Simulation summary

When the reaction Cu(hfac)2* + H* → Cu(hfac)* + Hhfac* on Al/Cu-terminated θ-CuAl2(101) (Hhfac: hexafluoroacetylacetone (enol), hfac: hexafluoroacetylacetonate) is calculated with harmonic transition-state theory on rev-vdW-DF2 (remark: this method missed its lab check on barriers; a bond is so stretched that an adsorbate may be little more than its pieces; the barrier may be far too high, as the path may not begin at the reactant's lowest pose; only an estimate, as no saddle converged), the log10 of the forward rate constant in s⁻¹ (200 °C, per site at unit coverages) is -0.2, the log10 of the forward rate constant in s⁻¹ (300 °C, per site at unit coverages) is 2.2 and the log10 of the forward rate constant in s⁻¹ (400 °C, per site at unit coverages) is 3.9.

When interstitial Pt in alpha-Al2O3 [R-3c] (charge +1, spin 1/2, about C1 symmetry, nucleus: O with 4 Al at 1.91 to 2.03 Å and 1 Pt at 2.31 Å, 2.31 Å from the atom with the most spin) is calculated with DFT-HSE06, the isotropic ¹⁷O hyperfine coupling a is -60.9 MHz, the axial ¹⁷O hyperfine coupling b (A∥ = a + 2b) is -13.9 MHz, the quadrupole coupling eQVzz/h of ¹⁷O is 1.59 MHz, the field-gradient asymmetry η is 0.14, the net spin on the atom (in its Voronoi cell) is 0.084 electrons and the net s spin on the atom (in its PAW sphere) is 0.007 electrons.

When a Be_Ga-V_Ga pair in wurtzite GaN [No. 186] (net magnetization 2 μB (q = 0), 3 μB (q = -1)) is calculated with DFT-r2SCAN (remark: the same atoms are lower as another defect; may be a broken-symmetry spin state; the spin is unsure; such values missed their lab check), the relaxation energy (charge 0, from the geometry of charge -1) is 0.33 eV, the Huang Rhys factor (charge 0, from the geometry of charge -1) is 7.8, the effective phonon energy (charge 0, along the 0/-1 configuration coordinate) is 30 meV, the relaxation energy (charge -1, from the geometry of charge 0) is 0.33 eV, the Huang Rhys factor (charge -1, from the geometry of charge 0) is 7.7 and the effective phonon energy (charge -1, along the 0/-1 configuration coordinate) is 30 meV.

We ran optB88-vdW//rev-vdW-DF2 on the balanced reaction Mo(C6H6)2(g) + 15 O2(g) ⟶ Mo(s) + 6 H2O(g) + 12 CO2(g) (remark: this method missed its lab check, putting depositions too far uphill) and found that its electronic reaction energy is -63.22 eV, its reaction free energy with each gas at 1 bar (200 °C) is -63.97 eV, its reaction free energy with each gas at 1 bar (300 °C) is -64.23 eV and its reaction free energy with each gas at 1 bar (400 °C) is -64.49 eV.

We ran PBEsol on r2SCAN geometries on Cd on Nb's site in Nb4N3 [I4/mmm] (the lowest of the inequivalent sites) (remark: not checked against measurements) and found that its solution energy (against bulk Cd and bulk Nb) is 3.57 eV.

When C interstitial (C_i) near the interface, nitrided SiO2 on 4H-SiC polar faces (5.6 Å into the amorphous SiO2 from interface 2, the C face, (000-1), of 4H-SiC against nitrided SiO2, bonded to 2 O + 1 Si at charge +2, bonded to 1 O + 2 Si at charge -2, Fermi level at the VBM of 4H-SiC, against graphite) is calculated with HISS (remark: one site in one model; includes a wider rearrangement of the stack; not checked against measurements), the formation energy (charge 0) is 4.44 eV.

When a single F atom on free-standing monolayer h-BN with a four-atom hole (one N and its three neighbours) whose 6 edge atoms are each terminated by one H (where the atom lands) is calculated with HSE06-D3(BJ) on r2SCAN+rVV10 geometries, the theoretical gap between the filled and empty levels at Γ (in a periodic sheet of 74 atoms) is 0.92 eV.

We ran ωB97M-V/SMD//B3LYP-D4 on aqueous H2O2 with HF oxidizing the Ge-Ge bond of the germanium model cluster Ge(GeH3)3-GeH3 (3 additional explicit water molecules, 1 M preassociated etchant, single-step oxidation) (remark: this method missed its lab check; probably too high, as this functional overestimates saddles with a long O-O bond) and found that its electronic energy of the transition state relative to the separated reactants (2 Ge-O bonds form, Ge-Ge breaks, O-O breaks and H transfer) is 116.4 kJ/mol.

We ran PBE0-D3(BJ)/SMD//B3LYP-D4 with no outer waters on the aqueous equilibrium [Ru(NO3)(H2O)5]⁺ + NO3⁻ ⇌ [Ru(NO3)2(H2O)4] + H2O (ligand, in any protonation state: nitrate) (remark: the same calculation in ωB97M-V/SMD missed its lab check; the method's mean absolute error on like measurements is 10.0 log units) and found that its log10 of the binding constant at 25 °C is 2.6.

We ran DFT-r2SCAN on an O atom (bonded to 1 Ga and 3 Zn; 2.82 Å from the defect) at interstitial H (charge +1; as a hydroxyl; nearest metals In at 2.6 Å, Zn at 2.7 Å, In at 2.8 Å, Zn at 2.9 Å and In at 3.0 Å) in non-crystalline In–Ga–Zn oxide with [In]:[Ga]:[Zn] = 1:2:1 (remark: not checked against measurements; a learned potential made the glass; without the cell's charged background, about 0.2 eV higher per unit of positive charge; with the core hole its sign may differ) and found that its initial-state O 1s binding-energy shift (relative to its element's mean in the defect-free film) is 0.36 eV and its initial-state O 1s binding-energy shift (relative to the same atom without the defect) is 0.04 eV.

When Cu_La in hexagonal La2O3 [No. 164] (charge +2, spin 1, about C1 symmetry, nucleus: Cu with 4 O at 1.84 to 1.88 Å and 2 La at 3.21 to 3.22 Å, part of the defect, 3.66 Å from the atom with the most spin) is calculated with r2SCAN on HSE06 geometries (remark: not checked against measurements; a lower, rearranged state exists), the quadrupole coupling eQVzz/h of ⁶³Cu is 58.3 MHz.

We ran DFT-r2SCAN on an O atom (neighbours In at 2.16 Å (which has 6 O), In at 2.16 Å (6 O), In at 2.18 Å (6 O), In at 2.19 Å (5 O); 3.65 Å from the defect) at an O vacancy (charge +2; the missing O was bonded to 2 In and 1 Ga; nearest metals Ga at 2.1 Å, In at 2.4 Å, In at 2.4 Å, Zn at 2.9 Å and In at 3.5 Å) in non-crystalline In–Ga–Zn oxide with [In]:[Ga]:[Zn] = 10:1:1 (remark: such values missed their lab check; a learned potential made the glass) and found that its quadrupole coupling C_Q of ¹⁷O is 0.53 MHz and its field-gradient asymmetry η is 0.12.

When one N2 molecule in Si2N2O in the amorphous state (at one cell's bottleneck, in a ring of 7 Si, 5 N and 2 O atoms, centred 1.54 Å from the nearest atom of the undisturbed glass, closest contact N to O 2.27 Å) is calculated with transition-state theory on r2SCAN+rVV10 (remark: not checked against measurements; a learned potential made the glass; for the intact gas, which may also react with the glass; uncertain by an order of magnitude or more; a real film may be far more permeable), the log10 of the permeability in mol/(m s Pa) (that cell's, dilute gas, 25 °C) is -90.7, the log10 of the permeability in mol/(m s Pa) (that cell's, dilute gas, 200 °C) is -62.9, the log10 of the permeability in mol/(m s Pa) (that cell's, dilute gas, 400 °C) is -48.7 and the log10 of the permeability in mol/(m s Pa) (that cell's, dilute gas, 900 °C) is -34.3.

We ran DFT-HSE06 on Fe on Ga's site with added H near the interface of Al2O3 on GaN(0001) (3.4 Å into the GaN from interface 1, the Ga face, (0001), of GaN against Al2O3) (remark: one site in one model; the passivant doesn't stay bonded at the defect; its depth differs with its charge; this method missed its lab check) and found that its isotropic Fe-57 hyperfine coupling of the atom with the most spin (charge state +1) is -18.5 MHz.

When a 3-atom Ag cluster on Rh(111) (unreacted with the surface) is calculated with r2SCAN+rVV10 (remark: this method missed its lab check; the slab's magnetism may be an artefact), the energy of the heaped or upright form less the flat-lying form is 1.35 eV.

When Ni_Si in Ti5Si3(0001) (top surface layer, Si/Ti-terminated) is calculated with RPBE on rescaled rev-vdW-DF2 geometries (remark: the same calculation in rev-vdW-DF2 missed its lab check on pure metals), the substitution energy (Ni taken from ferromagnetic solid Ni, Si returned to solid Si) is 1.42 eV and the segregation energy (from the like site 5.1 Å deep, negative if this site is favored) is -0.13 eV.

We ran transition-state theory on HSE06-D3(BJ) on r2SCAN+rVV10 geometries on one F atom on free-standing monolayer 1H-WS2 with two S vacancies, one in each face and as close as they can be (remark: not checked against measurements; bonds of the sheet break open; only between two bound sites, not for getting free; rough, by a factor of ten or more; no tunnelling) and found that its log10 of the rate of crossing the barrier through the sheet in s⁻¹ (from where it lands, 25 °C) is -32.8 and its log10 of the rate of crossing the barrier through the sheet in s⁻¹ (from where it lands, 400 °C) is -7.4.

When the band of the bend of OH bonded to Si (the lower in wavenumber of 2 such; 2 modes per cell) at the reacting site before the step O-Ru(C5H5)* + HCOOH → O-Ru(O2CH)* + CpH (earlier: RuCp2 binds at O-H and loses Cp as CpH) on α-cristobalite SiO2(101) with 4.9 single silanols per nm² (1.6 nm² cell) is calculated with DFT-PBEsol (remark: such values missed their lab check in r2SCAN+rVV10), the harmonic wavenumber (intensity-weighted mean) is 990 cm-1.

We ran DFT-HSE06 on interstitial Ag in rhombohedral LaAlO3 [R-3c] (in the lowest form on its migration path) (remark: rough, as the host's stress is far from linear; the supercell may bias an open shell's anisotropy; depends on the cell's size; not checked against measurements) and found that its lowest principal value of the elastic dipole (positive if it expands the crystal) (charge +2, Fermi level at the valence band top) is 22.0 eV, its middle principal value of the elastic dipole (positive if it expands the crystal) (charge +2, Fermi level at the valence band top) is 26.1 eV and its highest principal value of the elastic dipole (positive if it expands the crystal) (charge +2, Fermi level at the valence band top) is 41.5 eV.

We ran r2SCAN molecular dynamics on one impact of a neutral 25 eV Ar atom on β-Si3N4(0001) with 6.0 NH2 and 6.0 NH per nm², after 6.0 exchanges per nm² of NH2 for Cl (incident along the normal, aimed at a point 0.1 Å from the highest Si atom, on a line that passes 1.00 Å from Cl 1.7 Å above the top and 0.10 Å from Si 0.1 Å below the top, slab at 0 K, depths below the host's highest atom, negative above it) (remark: one trajectory, not a mean) and found that its distance from the projectile to its nearest atom (at 37.6 fs) is 2.45 Å, its distance from the projectile to its nearest atom (at 49.6 fs) is 2.13 Å, its distance from the projectile to its nearest atom (at 112.5 fs) is 2.53 Å, its distance from the projectile to its nearest atom (at 156 fs) is 3.09 Å, its distance from the projectile to its nearest atom (at 177 fs) is 2.99 Å and its distance from the projectile to its nearest atom (at 214.5 fs) is 3.74 Å.

We ran DFT-r2SCAN on Cr at the Σ13 (31-40)[0001] symmetric tilt grain boundary in hcp Ru (substituting for Ru 0.6 Å from the boundary plane, one solute atom per 0.83 nm²) (remark: this method missed its lab check) and found that its segregation energy from a substitutional site in bulk Ru (negative if bound) is -0.34 eV.

When the homogeneous gas-phase protolytic reaction between Al(C2H5)(NH2)2 and NH3 producing Al(NH2)3 and C2H6 is calculated with r2SCAN-D4//ωB97X-D3(BJ), the reaction enthalpy at 298 K is -93.7 kJ/mol.

When one N2 molecule in amorphous TiSi2O6 is calculated with r2SCAN+rVV10 (remark: not checked against measurements; a learned potential made the glass), the barrier to permeation (highest point of the easiest path through the glass, relative to the free gas, median over 5 cells) is 1.03 eV, the barrier to permeation with zero-point energy (highest point of the easiest path through the glass, relative to the free gas, median over 5 cells) is 1.09 eV, the barrier to diffusion (highest point of the easiest path through the glass, relative to the lowest site, median over 5 cells) is 1.35 eV and the barrier to diffusion with zero-point energy (highest point of the easiest path through the glass, relative to the lowest site, median over 5 cells) is 1.37 eV.

We ran ωB97X-D3(BJ) on the gas-phase abstraction Sc(Me-amd)Cp2 + CH3 → Sc(CH3NC(CH2)NCH3)Cp2 + CH4 (Me-amd: N,N'-dimethylacetamidinate) and found that its activation entropy at 298 K and 1 bar (from separated reactants, doublet path) is -159.5 J/(mol K) and its zero-point contribution to the activation enthalpy (from separated reactants, doublet path) is -0.9 kJ/mol.